Q: What does collision-limit rate theory on PW6B95-D3(BJ)//ωB97X-D3(BJ) give for the gas-phase protolysis Rh(acac)(cod) + HN(CH3)2 → Rh(N(CH3)2)(cod) + Hacac (Hacac: acetylacetone (enol), acac: acetylacetonate, cod: 1,5-cyclooctadiene) (remark: the same calculation in ωB97M-V missed its lab check on rates; no saddle was found, and the real rate may be far lower)?
A: The log10 of an upper bound on the rate constant in cm³ molecule⁻¹ s⁻¹ (100 °C, high-pressure limit) is -29.8, the log10 of an upper bound on the rate constant in cm³ molecule⁻¹ s⁻¹ (200 °C, high-pressure limit) is -25.1, the log10 of an upper bound on the rate constant in cm³ molecule⁻¹ s⁻¹ (300 °C, high-pressure limit) is -22.1 and the log10 of an upper bound on the rate constant in cm³ molecule⁻¹ s⁻¹ (400 °C, high-pressure limit) is -20.0.

Q: What does collision-limit rate theory on PW6B95-D3(BJ)//ωB97X-D3(BJ) give for the gas-phase formation of In(NH₂)₃ and HF from In(NH₂)₂F and NH₃ by protonolysis (remark: the same calculation in ωB97M-V missed its lab check on rates; no saddle was found, and the real rate may be far lower)?
A: The log10 of an upper bound on the rate constant in cm³ molecule⁻¹ s⁻¹ (100 °C, high-pressure limit) is -18.9, the log10 of an upper bound on the rate constant in cm³ molecule⁻¹ s⁻¹ (200 °C, high-pressure limit) is -16.9, the log10 of an upper bound on the rate constant in cm³ molecule⁻¹ s⁻¹ (300 °C, high-pressure limit) is -15.5 and the log10 of an upper bound on the rate constant in cm³ molecule⁻¹ s⁻¹ (400 °C, high-pressure limit) is -14.6.

Q: What does collision-limit rate theory on CCSD(T)//ωB97X-D3(BJ) give for the gas-phase ligand exchange AlH(CH3CH(CH3)O)(CH3) + BH3 → AlH2(CH3CH(CH3)O) + BH2CH3 (remark: not checked against measurements; no saddle was found, and the real rate may be far lower; the pair may be trapped as a complex)?
A: The log10 of an upper bound on the rate constant in cm³ molecule⁻¹ s⁻¹ (100 °C, high-pressure limit) is -9.2, the log10 of an upper bound on the rate constant in cm³ molecule⁻¹ s⁻¹ (200 °C, high-pressure limit) is -9.2, the log10 of an upper bound on the rate constant in cm³ molecule⁻¹ s⁻¹ (300 °C, high-pressure limit) is -9.1 and the log10 of an upper bound on the rate constant in cm³ molecule⁻¹ s⁻¹ (400 °C, high-pressure limit) is -9.1.

Q: What does collision-limit rate theory on PW6B95-D3(BJ)//ωB97X-D3(BJ) give for gas-phase ligand exchange between TiH₃Cl and BH₃ to form TiH₄ and BH₂Cl (remark: not checked against measurements; no saddle was found, and the real rate may be far lower; the pair may be trapped as a complex)?
A: The log10 of an upper bound on the rate constant in cm³ molecule⁻¹ s⁻¹ (100 °C, high-pressure limit) is -25.5, the log10 of an upper bound on the rate constant in cm³ molecule⁻¹ s⁻¹ (200 °C, high-pressure limit) is -22.0, the log10 of an upper bound on the rate constant in cm³ molecule⁻¹ s⁻¹ (300 °C, high-pressure limit) is -19.8 and the log10 of an upper bound on the rate constant in cm³ molecule⁻¹ s⁻¹ (400 °C, high-pressure limit) is -18.2.